1. Sb2STe2 in No. 10, under uniaxial strain of +1% in the [010] direction: HSE06+D3 distance from antimony to the furthest atom in its first coordination sphere 3.219 Å, mean transverse normal strain -0.322 %
2. intermetallic Ca2PdAu3Ga2 in No. 156: LAK DOS near E_F (about ±0.2 eV) 0.442 states/eV per atom
3. niobium titanium tin selenide NbTiSn2Se8 in No. 12: r2SCAN density ρ 5.399 g/cm³, average nearest-neighbor distance 2.615 Å, a-axis lattice constant 13.11 Å, lattice constant b 7.746 Å, cell parameter along the c axis 7.336 Å, β (conventional cell) 123.5 degrees
4. intermetallic TaNi7 in No. 225, under uniaxial strain of -1.5% in the [110] direction: r2SCAN-L (remark: doubtful) net magnetic moment μ 0.23 μ_B/atom